Relaxed structures from a DFT study of these cases:
- a Ge dangling bond (backed by two Si and one Ge) with N in place of the Ge near the interface of SiO2 on relaxed Si0.5Ge0.5(001)
- a Ge dangling bond (backed by two Si and one Ge) near the interface of SiO2 on relaxed Si0.5Ge0.5(001)

They can include metastable forms and reference structures, such as a clean host or a free molecule. Learned potentials proposed many of the starting structures, and made any amorphous part.

A periodic cell (Ge46H3NO72Si89, charge +1, net moment 1 μB), relaxed in r2SCAN:
211
Lattice="11.1006 0 0 0 11.1006 0 0.0499 0.6202 30.3851" pbc="T T T"
O 11.014 0.361 0.349
O 10.508 5.323 0.261
O 5.367 9.205 0.378
O 3.527 10.973 0.401
Ge 6.616 1.203 0.502
Si 4.556 4.899 0.614
N 1.367 7.016 0.729
Si 9.976 10.259 0.742
Si 0.988 1.497 0.828
Si 6.558 6.333 0.753
Si 9.435 4.336 0.937
Si 2.522 5.982 1.64
Si 5.794 8.335 1.702
Si 2.734 0.302 1.799
Ge 0.222 8.367 1.778
Ge 5.52 2.997 1.864
Si 8.23 0.141 2.002
Ge 10.904 2.972 2.161
Si 8.134 5.621 2.318
Ge 4.085 7.202 3.1
Si 1.394 4.432 3.204
Si 1.557 9.809 3.199
Ge 4.11 1.595 3.265
Ge 9.716 7.137 3.278
Si 6.952 9.75 3.267
Ge 9.547 1.502 3.471
Si 6.856 4.151 3.517
Si 2.73 3.017 4.625
Ge 5.395 5.684 4.643
Ge 0.012 11.125 4.628
Ge 5.519 11.191 4.625
Ge 11.088 5.695 4.694
Si 2.837 8.515 4.689
Si 8.348 8.506 4.703
Si 8.262 2.898 4.899
Ge 1.4 1.534 5.998
Ge 6.933 7.058 6.013
Si 4.058 4.324 6.087
Si 9.688 4.324 6.112
Ge 1.423 7.108 6.058
Si 9.701 9.839 6.098
Si 4.144 9.876 6.079
Ge 6.898 1.447 6.151
Si 2.764 11.239 7.447
Ge 11.108 2.933 7.461
Ge 5.5 2.954 7.479
Si 2.733 5.684 7.49
Si 8.29 5.676 7.467
Ge 5.564 8.507 7.456
Ge 11.111 8.498 7.501
Si 8.332 11.186 7.503
Ge 4.133 7.091 8.84
Ge 4.103 1.535 8.873
Ge 9.693 1.527 8.861
Si 1.4 4.301 8.863
Si 6.952 4.304 8.857
Ge 9.661 7.078 8.86
Si 6.966 9.845 8.872
Si 1.427 9.877 8.867
Si 8.338 2.949 10.246
Si 2.768 2.964 10.267
Ge 11.074 5.646 10.256
Ge 5.542 5.68 10.255
Si 2.789 8.502 10.259
Si 8.304 8.496 10.263
Ge 0.021 11.235 10.284
Ge 5.563 11.234 10.263
Si 4.132 4.321 11.64
Ge 1.419 7.053 11.627
Si 4.163 9.858 11.639
Si 9.676 9.854 11.615
Ge 1.439 1.571 11.688
Ge 6.993 1.564 11.661
Si 9.682 4.29 11.662
Ge 6.948 7.094 11.662
Ge 5.591 3.033 13.04
Si 8.317 5.667 13.022
Ge 11.063 8.464 12.977
Si 2.843 11.24 13.026
Si 8.364 11.227 13.037
Ge 11.119 2.99 13.104
Si 2.762 5.633 13.061
Ge 5.533 8.503 13.087
Si 1.39 9.855 14.263
Ge 4.262 1.558 14.412
Ge 9.704 7.004 14.415
Si 7.032 9.847 14.415
Ge 9.704 1.55 14.459
Si 6.942 4.436 14.484
Ge 4.066 7.071 14.455
Si 1.444 4.312 14.551
Si 2.62 8.497 15.732
Si 8.326 3.025 15.777
Si 8.4 8.481 15.786
Ge 0.086 11.196 15.769
Ge 5.733 11.248 15.831
Si 2.82 2.846 15.867
Ge 5.537 5.835 15.937
Ge 0.055 5.744 15.965
Ge 3.763 10.231 16.851
Si 2.022 0.825 16.965
Si 10.203 9.42 17.006
Si 0.839 7.748 17.134
Si 7.174 1.58 17.183
Si 4.243 4.237 17.179
Ge 9.821 4.142 17.298
Si 6.958 7.338 17.271
H 10.807 3.06 17.758
O 8.421 0.975 18.095
O 7.66 6.213 18.199
O 3.322 5.086 18.285
O 6.392 8.473 18.326
H 3.944 9.838 18.31
Si 5.491 2.63 18.399
O 9.835 9.9 18.545
O 1.855 0.708 18.626
O 4.375 1.479 18.766
O 1.069 7.612 18.778
Si 8.801 5.436 19.035
Si 8.935 11.054 19.247
O 0.907 5.099 19.385
Si 2.945 1.509 19.53
O 2.327 2.979 19.533
Si 2.415 4.559 19.524
O 9.863 6.537 19.593
O 6.01 3.208 19.819
Si 0.365 6.566 19.804
Si 6.562 9.131 19.805
O 7.586 10.376 19.835
O 8.079 4.743 20.309
O 5.114 9.654 20.341
O 9.812 0.734 20.383
Si 6.63 4.267 20.856
O 3.014 4.996 20.945
O 7.101 8.031 20.881
O 3.209 1.029 21.032
O 5.585 5.494 20.987
O 3.826 7.468 21.011
O 0.754 6.814 21.342
Si 4.143 5.97 21.529
Si 4.288 8.924 21.543
Si 10.426 11.465 21.855
O 3 9.757 22.028
O 10.024 9.913 22.02
O 0.935 11.526 22.039
O 6.833 3.503 22.249
Si 2.524 11.3 22.231
Si 6.856 8.047 22.492
O 5.37 8.668 22.748
Si 0.415 6.671 22.914
O 9.774 1.296 23.007
O 4.063 5.909 23.138
O 7.043 6.555 23.067
O 10.223 7.586 23.166
O 7.929 8.978 23.244
Si 9.536 9.019 23.258
O 11.012 5.222 23.444
O 3.073 0.679 23.672
Si 6.491 3.139 23.779
O 1.751 7.061 23.752
O 5.126 2.296 23.883
O 7.667 2.199 24.333
Si 9.242 1.906 24.417
Si 3.105 6.397 24.354
O 6.381 4.529 24.611
Si 7.174 5.941 24.564
O 10.001 9.621 24.644
Si 4.028 1.463 24.719
O 10.013 3.271 24.789
Si 10.165 4.874 24.789
O 8.73 5.628 24.857
O 3.901 7.482 25.247
O 2.767 5.106 25.254
O 3.103 2.513 25.525
O 9.443 0.863 25.637
O 6.52 7.04 25.576
O 4.745 11.591 25.812
Si 10.184 10.559 25.899
O 10.998 5.355 26.1
O 0.672 10.799 26.068
Si 3.201 3.937 26.265
Si 5.157 7.634 26.262
O 5.238 9.184 26.727
O 4.674 4.182 26.884
Si 4.526 10.6 27.082
O 9.625 9.769 27.208
O 2.935 10.446 27.305
O 2.237 3.933 27.546
Si 1.457 11.036 27.456
O 4.914 6.732 27.587
Si 10.787 5.294 27.702
O 1.335 1.499 27.795
Si 5.226 5.198 28.005
O 9.277 5.82 28.001
O 6.814 4.883 28.086
O 10.903 3.741 28.214
Si 1.238 2.99 28.368
O 0.787 6.229 28.501
O 5.074 11.187 28.512
O 0.701 10.201 28.619
Si 10.288 9.615 28.67
Si 8.011 5.525 28.951
O 10.435 8.162 29.331
O 4.516 4.973 29.446
H 7.381 2.338 29.646
O 7.405 6.87 29.669
O 9.354 10.441 29.706
O 1.645 2.925 29.932
Si 0.354 7.023 29.872
O 8.483 4.468 30.111
Si 5.056 11.284 30.143

A periodic cell (Ge46H3NO72Si89), relaxed in r2SCAN:
211
Lattice="11.1006 0 0 0 11.1006 0 0.0499 0.6202 30.3851" pbc="T T T"
O 11.008 0.36 0.345
O 10.49 5.33 0.257
O 5.367 9.211 0.383
O 3.524 10.975 0.4
Ge 6.615 1.21 0.517
Si 4.554 4.904 0.627
N 1.367 7.013 0.739
Si 0.986 1.493 0.834
Si 6.55 6.339 0.763
Si 9.975 10.259 0.758
Si 9.428 4.341 0.955
Si 2.524 5.981 1.656
Si 5.791 8.335 1.707
Si 2.726 0.304 1.802
Ge 0.216 8.37 1.797
Ge 5.516 3 1.878
Si 8.229 0.14 2.014
Ge 10.908 2.972 2.154
Si 8.123 5.624 2.324
Ge 4.092 7.197 3.115
Si 1.393 4.431 3.218
Si 1.559 9.811 3.215
Ge 4.105 1.59 3.274
Ge 9.71 7.137 3.293
Si 6.947 9.749 3.277
Ge 9.552 1.505 3.478
Si 6.853 4.152 3.533
Si 2.73 3.015 4.629
Ge 11.107 11.129 4.633
Ge 5.516 11.191 4.63
Ge 5.399 5.673 4.656
Ge 11.086 5.694 4.697
Si 2.837 8.514 4.693
Si 8.349 8.509 4.708
Si 8.266 2.895 4.899
Ge 1.398 1.536 6.007
Ge 6.932 7.061 6.025
Si 4.052 4.323 6.101
Si 9.686 4.325 6.123
Ge 1.419 7.109 6.068
Si 9.698 9.843 6.109
Si 4.142 9.877 6.091
Ge 6.897 1.45 6.157
Si 2.761 11.24 7.446
Ge 11.105 2.935 7.461
Ge 5.502 2.953 7.478
Si 2.727 5.682 7.488
Si 8.29 5.675 7.465
Ge 5.564 8.511 7.454
Ge 11.11 8.5 7.499
Si 8.328 11.191 7.502
Ge 4.129 7.093 8.842
Ge 4.1 1.538 8.876
Ge 9.69 1.529 8.867
Si 1.394 4.304 8.871
Si 6.951 4.307 8.863
Ge 9.657 7.081 8.865
Si 6.964 9.85 8.877
Si 1.423 9.881 8.873
Si 8.337 2.952 10.241
Ge 5.538 5.682 10.245
Si 2.789 8.504 10.25
Si 2.766 2.967 10.26
Ge 11.069 5.647 10.251
Si 8.303 8.5 10.257
Ge 0.017 11.237 10.279
Ge 5.559 11.237 10.257
Si 4.13 4.325 11.638
Ge 1.415 7.058 11.624
Si 4.159 9.863 11.638
Si 9.671 9.858 11.616
Ge 1.437 1.576 11.686
Ge 6.99 1.567 11.659
Si 9.678 4.293 11.663
Ge 6.944 7.097 11.659
Ge 5.588 3.038 13.031
Si 8.311 5.67 13.014
Ge 11.062 8.469 12.967
Si 2.839 11.243 13.019
Si 8.359 11.23 13.029
Ge 11.118 2.994 13.095
Si 2.759 5.637 13.051
Ge 5.531 8.507 13.077
Si 1.384 9.86 14.26
Ge 4.26 1.565 14.407
Ge 9.701 7.01 14.408
Ge 4.063 7.075 14.448
Si 7.027 9.851 14.412
Ge 9.7 1.556 14.451
Si 1.441 4.316 14.544
Si 6.938 4.439 14.479
Si 2.616 8.5 15.725
Si 8.321 3.026 15.77
Si 8.398 8.486 15.78
Ge 0.081 11.203 15.764
Ge 5.73 11.254 15.825
Si 2.816 2.852 15.861
Ge 5.532 5.84 15.93
Ge 0.054 5.75 15.954
Ge 3.758 10.236 16.843
Si 2.017 0.83 16.959
Si 10.202 9.425 17
Si 0.836 7.75 17.127
Si 7.171 1.583 17.179
Si 4.241 4.239 17.173
Ge 9.819 4.147 17.283
Si 6.957 7.34 17.261
H 10.804 3.07 17.757
O 8.413 0.981 18.106
O 7.657 6.221 18.203
O 3.325 5.081 18.294
O 6.389 8.474 18.323
H 3.935 9.845 18.304
Si 5.49 2.634 18.39
O 9.837 9.905 18.543
O 1.853 0.713 18.625
O 4.375 1.482 18.762
O 1.065 7.61 18.777
Si 8.8 5.433 19.024
Si 8.934 11.054 19.245
O 0.907 5.095 19.394
Si 2.947 1.507 19.526
Si 2.416 4.556 19.529
O 2.328 2.977 19.555
O 9.86 6.53 19.598
O 5.997 3.209 19.82
Si 0.362 6.564 19.801
Si 6.562 9.128 19.8
O 7.592 10.369 19.843
O 8.076 4.738 20.301
O 5.117 9.654 20.345
O 9.812 0.732 20.389
Si 6.629 4.266 20.85
O 7.096 8.024 20.877
O 3.218 1.019 21.026
O 3.012 4.999 20.953
O 5.586 5.495 20.992
O 3.826 7.469 21.013
O 0.748 6.817 21.342
Si 4.144 5.971 21.531
Si 4.291 8.924 21.544
Si 10.433 11.469 21.857
O 3.004 9.756 22.035
O 10.037 9.918 22.035
O 0.942 11.533 22.038
O 6.837 3.505 22.245
Si 2.532 11.302 22.23
Si 6.857 8.044 22.487
O 5.371 8.665 22.75
Si 0.416 6.674 22.915
O 9.788 1.305 23.011
O 4.067 5.913 23.141
O 7.049 6.555 23.069
O 10.227 7.59 23.176
O 7.929 8.98 23.232
Si 9.535 9.022 23.264
O 11.013 5.227 23.452
O 3.08 0.684 23.671
O 1.755 7.063 23.75
Si 6.498 3.14 23.776
O 5.137 2.292 23.882
O 7.677 2.204 24.33
Si 9.252 1.913 24.421
Si 3.107 6.399 24.357
O 6.384 4.529 24.609
Si 7.174 5.943 24.567
Si 4.036 1.465 24.721
O 9.975 9.619 24.659
O 10.019 3.277 24.796
Si 10.169 4.881 24.801
O 8.73 5.631 24.862
O 3.901 7.486 25.25
O 2.768 5.109 25.256
O 3.114 2.521 25.52
O 9.451 0.869 25.641
O 6.517 7.043 25.574
O 4.75 11.594 25.815
Si 10.18 10.56 25.91
O 10.999 5.366 26.109
O 0.671 10.785 26.063
Si 3.205 3.941 26.27
Si 5.156 7.636 26.268
O 5.238 9.188 26.727
O 4.676 4.191 26.887
Si 4.528 10.605 27.091
O 9.622 9.78 27.221
O 2.934 10.451 27.297
O 2.237 3.931 27.545
Si 1.456 11.038 27.452
O 4.914 6.734 27.59
Si 10.786 5.298 27.715
O 1.327 1.505 27.767
Si 5.229 5.201 28.017
O 9.273 5.82 28.005
O 6.816 4.889 28.088
O 10.902 3.74 28.209
Si 1.236 2.987 28.368
O 0.789 6.225 28.513
O 5.072 11.19 28.517
O 0.702 10.212 28.618
Si 10.291 9.621 28.684
Si 8.012 5.526 28.966
O 10.447 8.162 29.323
O 4.516 4.975 29.452
H 7.376 2.336 29.655
O 7.402 6.872 29.675
O 9.353 10.438 29.718
O 1.646 2.908 29.924
Si 0.356 7.023 29.888
O 8.483 4.465 30.119
Si 5.056 11.291 30.156

A periodic cell (Ge46H3NO72Si89, charge -2), relaxed in r2SCAN:
211
Lattice="11.1006 0 0 0 11.1006 0 0.0499 0.6202 30.3851" pbc="T T T"
O 10.57 5.474 0.206
N 2.015 6.431 0.177
O 10.857 0.36 0.386
O 5.397 9.185 0.373
Ge 6.61 1.177 0.55
O 3.515 10.922 0.456
Si 4.742 4.793 0.674
Si 0.908 1.44 0.775
Si 6.643 6.324 0.76
Si 9.564 4.457 0.933
Si 9.937 10.189 0.92
Si 2.744 5.777 1.499
Si 5.794 8.308 1.714
Si 2.655 0.301 1.811
Ge 0.182 8.441 1.825
Ge 5.607 2.955 1.933
Si 8.187 0.135 2.031
Ge 10.962 3.006 2.126
Si 8.224 5.683 2.337
Ge 4.047 7.192 3.075
Si 1.445 4.459 3.196
Ge 4.06 1.617 3.264
Ge 9.705 7.285 3.343
Si 6.911 9.758 3.303
Si 1.418 9.881 3.267
Ge 9.544 1.557 3.444
Si 6.913 4.213 3.534
Ge 5.465 0.107 4.627
Ge 5.407 5.728 4.631
Si 2.799 8.571 4.649
Ge 11.097 0.137 4.685
Si 2.716 3.048 4.654
Ge 11.089 5.749 4.651
Si 8.298 8.541 4.776
Si 8.29 2.943 4.903
Ge 1.42 7.144 6.049
Ge 6.887 1.482 6.128
Ge 1.374 1.608 6.068
Si 4.066 4.367 6.087
Si 9.703 4.386 6.118
Ge 6.893 7.102 6.067
Si 4.094 9.902 6.093
Si 9.676 9.908 6.119
Si 2.737 0.177 7.462
Ge 5.503 2.987 7.467
Ge 11.098 3.016 7.499
Si 2.724 5.721 7.482
Si 8.282 5.715 7.469
Ge 11.102 8.54 7.483
Ge 5.518 8.552 7.473
Si 8.303 11.235 7.513
Ge 4.092 1.578 8.873
Ge 9.671 1.58 8.871
Si 6.944 4.338 8.865
Si 1.389 4.364 8.894
Ge 4.101 7.133 8.861
Ge 9.649 7.126 8.863
Si 1.403 9.911 8.883
Si 6.937 9.889 8.885
Ge 5.521 5.712 10.244
Si 2.758 3.005 10.266
Si 8.32 2.989 10.258
Ge 11.056 5.701 10.268
Si 2.762 8.538 10.272
Si 8.286 8.536 10.259
Ge 5.539 11.276 10.267
Ge 11.094 11.272 10.279
Si 4.117 4.359 11.648
Si 4.14 9.899 11.65
Si 9.65 9.895 11.622
Ge 1.422 1.608 11.685
Ge 6.972 1.599 11.671
Si 9.665 4.331 11.672
Ge 1.395 7.098 11.651
Ge 6.929 7.123 11.66
Ge 5.57 3.066 13.044
Si 8.289 5.694 13.028
Ge 11.039 8.508 12.979
Si 2.818 11.277 13.032
Si 8.338 11.261 13.04
Ge 11.105 3.023 13.101
Si 2.741 5.666 13.063
Ge 5.514 8.532 13.077
Si 1.361 9.894 14.272
Ge 4.24 1.598 14.425
Ge 9.683 7.038 14.41
Si 7.006 9.873 14.415
Ge 9.684 1.585 14.459
Si 6.916 4.455 14.498
Ge 4.046 7.104 14.455
Si 1.428 4.34 14.556
Si 2.596 8.528 15.731
Si 8.301 3.037 15.793
Si 8.374 8.504 15.78
Ge 0.058 11.232 15.78
Ge 5.71 11.269 15.833
Si 2.797 2.881 15.891
Ge 5.5 5.855 15.943
Ge 0.035 5.774 15.956
Ge 3.732 10.264 16.854
Si 1.992 0.855 16.976
Si 10.178 9.44 16.997
Si 0.815 7.772 17.124
Si 7.151 1.582 17.195
Si 4.217 4.265 17.218
Si 6.93 7.349 17.245
Ge 9.797 4.179 17.294
H 10.782 3.11 17.79
O 8.37 0.983 18.164
O 7.631 6.255 18.219
O 6.336 8.491 18.288
H 3.901 9.877 18.317
Si 5.478 2.645 18.401
O 3.298 5.077 18.364
O 9.809 9.899 18.549
O 1.823 0.732 18.645
O 4.331 1.527 18.778
O 1.046 7.638 18.777
Si 8.78 5.468 19.03
Si 8.901 11.028 19.272
O 0.875 5.137 19.461
Si 2.911 1.524 19.552
O 2.262 2.984 19.62
Si 2.371 4.563 19.59
O 9.833 6.574 19.607
O 6.051 3.152 19.834
Si 0.334 6.621 19.82
Si 6.512 9.102 19.778
O 7.567 10.32 19.866
O 8.067 4.766 20.31
O 5.074 9.641 20.33
O 9.783 0.659 20.44
O 7.01 7.952 20.821
Si 6.646 4.227 20.865
O 3.213 1.007 21.038
O 2.959 4.994 21.023
O 5.547 5.408 20.997
O 3.828 7.433 21.014
O 0.698 6.948 21.353
Si 4.266 8.901 21.535
Si 4.135 5.939 21.561
Si 10.435 11.411 21.899
O 2.974 9.73 22.019
O 0.943 11.542 22.049
O 10.12 9.849 22.119
O 6.907 3.458 22.25
Si 2.53 11.284 22.241
Si 6.819 7.989 22.438
O 5.356 8.655 22.732
Si 0.433 6.699 22.928
O 6.988 6.505 23.027
O 9.751 1.204 23.053
O 7.925 8.913 23.12
O 4.103 5.909 23.168
O 11.002 5.219 23.321
Si 9.511 9.001 23.339
O 10.292 7.613 23.368
O 3.096 0.636 23.681
O 1.794 7.028 23.742
O 5.201 2.17 23.815
Si 6.527 3.076 23.773
O 7.705 2.18 24.39
Si 3.137 6.383 24.388
Si 9.281 1.871 24.461
Si 7.135 5.885 24.525
O 6.334 4.474 24.576
Si 4.084 1.418 24.713
O 10.072 3.248 24.671
Si 10.16 4.851 24.673
O 8.694 5.541 24.73
O 9.677 9.656 24.762
O 2.801 5.097 25.276
O 3.922 7.475 25.276
O 3.212 2.544 25.45
O 6.522 6.994 25.543
O 9.54 0.913 25.731
O 4.774 11.557 25.824
O 10.972 5.358 25.961
Si 10.136 10.53 26.001
O 0.653 10.593 26.018
Si 3.267 3.923 26.279
Si 5.187 7.6 26.296
O 5.287 9.157 26.735
O 4.736 4.176 26.892
Si 4.532 10.556 27.102
O 2.935 10.353 27.21
O 9.636 9.816 27.352
Si 1.473 10.994 27.365
O 1.413 1.491 27.462
O 2.296 3.866 27.535
Si 10.76 5.195 27.568
O 4.973 6.693 27.608
O 10.867 3.597 27.938
O 9.277 5.759 27.901
O 6.876 4.855 28.105
Si 5.289 5.158 28.056
Si 1.21 2.898 28.214
O 0.816 5.982 28.34
O 5.014 11.161 28.533
O 0.719 10.419 28.655
Si 10.422 9.587 28.775
Si 8.08 5.521 28.959
O 10.88 8.104 29.086
O 4.613 4.89 29.485
O 7.483 6.88 29.649
H 7.363 2.346 29.698
Si 0.662 6.872 29.728
O 1.516 2.744 29.779
O 9.415 10.187 29.88
O 8.61 4.507 30.122
Si 5.036 11.265 30.188

A periodic cell (Ge46H3NO72Si89, charge -1, net moment 1 μB), relaxed in r2SCAN:
211
Lattice="11.1006 0 0 0 11.1006 0 0.0499 0.6202 30.3851" pbc="T T T"
O 10.549 5.398 0.233
O 10.897 0.412 0.334
N 1.808 6.67 0.388
O 5.37 9.208 0.391
O 3.502 10.956 0.419
Ge 6.584 1.21 0.531
Si 4.674 4.825 0.652
Si 0.928 1.495 0.807
Si 6.599 6.332 0.751
Si 9.882 10.309 0.806
Si 9.51 4.408 0.941
Si 2.681 5.842 1.541
Si 5.789 8.318 1.711
Si 2.673 0.315 1.795
Ge 5.564 2.979 1.916
Ge 0.017 8.568 1.91
Si 8.166 0.179 2.027
Ge 10.931 3.003 2.163
Si 8.168 5.65 2.323
Ge 4.076 7.175 3.092
Si 1.439 4.447 3.204
Ge 4.072 1.605 3.268
Si 6.924 9.756 3.287
Si 1.488 9.875 3.258
Ge 9.671 7.195 3.356
Ge 9.54 1.54 3.469
Si 6.887 4.183 3.542
Ge 5.482 0.1 4.626
Si 2.72 3.032 4.65
Ge 5.407 5.702 4.649
Ge 11.094 0.1 4.676
Ge 11.105 5.722 4.672
Si 2.818 8.532 4.658
Si 8.304 8.537 4.763
Si 8.277 2.925 4.913
Ge 6.886 1.467 6.144
Ge 1.386 1.582 6.051
Si 4.061 4.345 6.098
Si 9.699 4.364 6.122
Ge 1.42 7.132 6.062
Ge 6.903 7.082 6.061
Si 4.111 9.887 6.086
Si 9.685 9.88 6.124
Si 2.746 0.156 7.456
Ge 5.5 2.971 7.478
Ge 11.1 2.984 7.488
Si 2.726 5.704 7.487
Si 8.289 5.699 7.472
Ge 5.531 8.536 7.469
Ge 11.105 8.522 7.496
Si 8.311 11.218 7.512
Ge 4.095 1.557 8.877
Ge 9.678 1.559 8.871
Si 1.393 4.339 8.888
Si 6.949 4.323 8.866
Ge 4.111 7.114 8.857
Ge 9.654 7.106 8.87
Si 1.412 9.897 8.883
Si 6.946 9.872 8.884
Ge 5.529 5.698 10.246
Si 2.762 2.986 10.266
Si 8.327 2.973 10.254
Ge 11.063 5.677 10.265
Si 2.772 8.522 10.267
Si 8.292 8.52 10.26
Ge 5.548 11.258 10.267
Ge 11.104 11.257 10.281
Si 4.123 4.343 11.646
Ge 1.404 7.079 11.644
Si 4.148 9.881 11.647
Si 9.659 9.879 11.621
Ge 1.428 1.593 11.688
Ge 6.98 1.585 11.669
Si 9.671 4.313 11.671
Ge 6.936 7.111 11.661
Ge 5.578 3.053 13.041
Si 8.3 5.684 13.023
Ge 11.048 8.49 12.977
Si 8.348 11.246 13.038
Si 2.827 11.261 13.027
Ge 11.111 3.009 13.101
Si 2.751 5.651 13.061
Ge 5.522 8.519 13.08
Si 1.372 9.879 14.268
Ge 4.248 1.58 14.417
Ge 9.69 7.024 14.412
Si 7.015 9.861 14.416
Ge 9.691 1.571 14.458
Si 6.927 4.449 14.49
Ge 4.055 7.09 14.455
Si 1.434 4.328 14.552
Si 2.605 8.515 15.729
Si 8.31 3.034 15.782
Si 8.383 8.494 15.784
Ge 0.069 11.218 15.774
Ge 5.718 11.261 15.83
Si 2.804 2.864 15.876
Ge 5.518 5.848 15.94
Ge 0.043 5.762 15.957
Ge 3.744 10.249 16.852
Si 2.004 0.842 16.97
Si 10.188 9.432 16.999
Si 0.825 7.761 17.126
Si 7.16 1.583 17.186
Si 4.229 4.248 17.192
Ge 9.807 4.162 17.291
Si 6.943 7.346 17.263
H 10.791 3.087 17.772
O 8.397 0.984 18.126
O 7.644 6.237 18.216
O 3.314 5.08 18.322
O 6.365 8.481 18.319
H 3.918 9.858 18.313
Si 5.481 2.635 18.396
O 9.819 9.9 18.546
O 1.836 0.723 18.637
O 4.354 1.5 18.779
O 1.056 7.625 18.777
Si 8.791 5.449 19.031
Si 8.918 11.046 19.254
O 0.893 5.113 19.416
Si 2.927 1.515 19.543
O 2.299 2.982 19.585
Si 2.397 4.561 19.554
O 9.85 6.55 19.605
O 6.022 3.19 19.822
Si 0.351 6.588 19.808
Si 6.54 9.124 19.799
O 7.576 10.36 19.851
O 8.074 4.751 20.311
O 5.098 9.657 20.345
O 9.8 0.699 20.408
Si 6.636 4.25 20.858
O 7.067 8.011 20.868
O 3.202 1.015 21.039
O 2.99 5.002 20.98
O 5.57 5.46 20.994
O 3.834 7.459 21.009
O 0.737 6.867 21.344
Si 4.141 5.962 21.542
Si 4.28 8.919 21.544
Si 10.424 11.429 21.874
O 2.986 9.743 22.03
O 10.058 9.871 22.056
O 0.932 11.524 22.052
O 6.859 3.477 22.244
Si 2.521 11.29 22.242
Si 6.84 8.031 22.48
O 5.362 8.67 22.749
Si 0.417 6.665 22.915
O 9.749 1.238 23.027
O 4.078 5.921 23.149
O 7.016 6.538 23.051
O 10.234 7.573 23.233
O 7.924 8.955 23.217
Si 9.529 8.999 23.295
O 11.002 5.198 23.376
O 3.076 0.657 23.683
O 5.152 2.231 23.849
Si 6.498 3.107 23.771
O 1.757 7.033 23.755
Si 9.247 1.873 24.437
O 7.675 2.189 24.357
Si 3.116 6.388 24.372
Si 7.149 5.909 24.544
O 6.343 4.503 24.584
Si 4.051 1.436 24.724
O 10.038 3.239 24.736
Si 10.157 4.844 24.727
O 9.91 9.612 24.697
O 8.704 5.564 24.786
O 2.794 5.091 25.256
O 3.905 7.476 25.266
O 3.154 2.521 25.503
O 6.516 7.011 25.561
O 9.458 0.858 25.675
O 4.761 11.567 25.819
O 10.98 5.348 26.018
Si 10.177 10.537 25.953
O 0.675 10.747 26.051
Si 3.241 3.93 26.278
Si 5.167 7.61 26.285
O 5.262 9.164 26.734
O 4.715 4.173 26.886
Si 4.531 10.573 27.098
O 9.661 9.77 27.277
O 2.937 10.395 27.258
Si 1.479 11.037 27.427
O 2.276 3.927 27.548
Si 10.772 5.248 27.627
O 4.94 6.702 27.6
O 1.424 1.518 27.661
O 9.273 5.789 27.941
Si 5.263 5.169 28.037
O 10.888 3.669 28.067
O 6.851 4.869 28.1
Si 1.237 2.972 28.309
O 0.8 6.11 28.393
O 5.044 11.173 28.527
Si 10.368 9.601 28.736
O 0.716 10.334 28.651
Si 8.052 5.525 28.96
O 10.685 8.137 29.252
O 4.572 4.916 29.468
H 7.357 2.357 29.684
O 7.453 6.882 29.656
Si 0.56 6.938 29.806
O 9.362 10.33 29.774
O 1.578 2.885 29.877
O 8.555 4.492 30.122
Si 5.032 11.281 30.172
